Simulation summary

Formula & Symmetry & Case & Functional & Remark & Result \\
\hline
Hg2ZnO3 & Pc & - & r2SCAN+rVV10 & - & magnetic moment per atom 0.00 μB per atom \\
cubic Ba3Co3Fe2O12 & No. 230 & - & r2SCAN+U & - & incompressibility 120 GPa \\
Bi2Se5 & P-3 & - & r2SCAN+rVV10 & - & volume 30.2 Å³/atom \\
ZrSn2O4 & P4/mmm & - & r2SCAN+rVV10 & - & E_f -2.35 eV/atom \\
monoclinic CuMoRh2 & No. 10 & - & r2SCAN meta-GGA & - & volume 13.6 Å³/atom \\
triclinic Cu2GeO5Pd & No. 2 & - & r2SCAN+U & - & E_f -1.14 eV/atom \\
trigonal CN4Ti2 & No. 164 & - & r2SCAN+rVV10 & - & E_f -1.07 eV/atom \\
AgMn2AlTe4 & I-42m & - & HSE06 hybrid DFT & - & computed band gap Eg 2.59 eV \\
monoclinic La4Li6O24SrV8 & No. 3 & - & r2SCAN meta-GGA & - & maximum local magnetic moment 1.18 Bohr magnetons; magnetisation μ0M 0.00 T; magnetic energy difference ΔE = E_other − EFM (lowest-energy other order) -37 meV per magnetic atom \\
monoclinic P2V & No. 12 & - & r2SCAN+rVV10 & - & volume 13.5 Å³/atom \\
orthorhombic AgScTe3 & No. 62 & treated as non-magnetic & r2SCAN+rVV10 & - & computed band gap Eg 0.00 eV \\
orthorhombic As3Rh4 & No. 62 & - & r2SCAN meta-GGA & - & magnetic moment per atom 0.00 μB per atom \\
CaCu3Ni2W2O12 & Pn-3 & - & r2SCAN meta-GGA & - & computed band gap Eg 1.08 eV \\
tetragonal Ba2S5Y2 & No. 139 & - & r2SCAN meta-GGA & - & E_f -2.14 eV/atom \\
monoclinic BaCuF6Fe & No. 14 & - & r2SCAN+U & - & volume 13.7 Å³/atom \\
hexagonal B2BiHf2 & No. 187 & - & r2SCAN meta-GGA & - & incompressibility 150 GPa \\
tetragonal Ba2Nb5O9 & No. 123 & - & r2SCAN meta-GGA & - & computed band gap Eg 0.00 eV \\
(100)-oriented monoclinic AlLaO5Tc surface & No. 15 & - & r2SCAN meta-GGA & - & surface energy per unit area 1.07 J m⁻² \\
monoclinic CaGe4In3 & No. 13 & - & r2SCAN meta-GGA & - & volume 24.7 Å³/atom \\
monoclinic BaSe5Ti2 & No. 11 & - & r2SCAN meta-GGA & - & volume 25.5 Å³/atom \\
Zn2MoO5 & P21/c & - & r2SCAN meta-GGA & - & volume 14.1 Å³/atom \\
tetragonal Fe5Ti2W8 & No. 136 & double counting: fixed, bands: pbesol, kelvin: 600 & PBEsol+DMFT at 600 K with a fixed double counting & - & proportion of states on the magnetic ions at the poorer edge of the DMFT band gap, defined as 0 if the gap is absent or set by a broad band 0.00 % \\
tetragonal La4N7NiTi2 & No. 131 & - & r2SCAN meta-GGA & the magnetic order is undecided & maximum local magnetic moment 0.70 Bohr magnetons; magnetisation μ0M 0.05 T; unsigned degree of spin polarisation at EF 98 %; magnetic energy difference ΔE = E_other − EFM (lowest-energy other order) 0.0 meV per magnetic atom \\
rhombohedral In3MoO6 & No. 146 & - & r2SCAN+U & - & maximum local magnetic moment 1.80 Bohr magnetons; magnetisation μ0M 0.00 T; magnetic energy difference ΔE = E_other − EFM (lowest-energy other order) -3 meV per magnetic atom \\
triclinic P4Pt3 & No. 1 & - & r2SCAN+rVV10 & - & E_f -0.64 eV/atom \\
tetragonal AlCo8 & No. 139 & - & r2SCAN meta-GGA & - & elastic shear modulus 92 GPa; elastic modulus 239 GPa \\
monoclinic F7LaV & No. 14 & - & r2SCAN+U+rVV10 & the magnetic order is undecided & maximum local magnetic moment 0.78 Bohr magnetons; magnetisation μ0M 0.09 T; magnetic energy difference ΔE = E_other − EFM (lowest-energy other order) 0.0 meV per magnetic atom \\
trigonal Fe5Ge6H3K2O22 & No. 143 & - & r2SCAN+U & - & ρ 4.93 g/cc; energy relative to the most stable decomposition products 44 meV atom⁻¹ \\
ZnSiN2 & I-42d & - & r2SCAN meta-GGA & - & E_f -0.95 eV/atom \\
orthorhombic LaN5Sr3W & No. 33 & - & r2SCAN meta-GGA & - & computed band gap Eg 2.01 eV \\
(20-21)-oriented hexagonal N2Ta2Zr surface & No. 194 & - & DFT (PBEsol) & - & surface energy per unit area 2.60 J m⁻² \\
monoclinic P2S7 & No. 14 & - & diffusion Monte Carlo on cohesion (with LDA's fixed nodes, against r2SCAN+rVV10) & - & cohesive energy correction ΔE_coh from diffusion quantum Monte Carlo -0.21 eV/atom \\